Task: estimate the r2SCAN with semicore states result for an O atom (bonded to 2 In, 1 Ga and 1 Zn at 1.90 to 2.26 Å) in underdense amorphous InGaZnO4 of density 5.53 g/cm³ (sample 7, generated by quenching, no defect introduced) (remark: such values missed their lab check; a learned potential made the glass).
Answer: C_Q (e²qQ/h) of ¹⁷O 3.54 MHz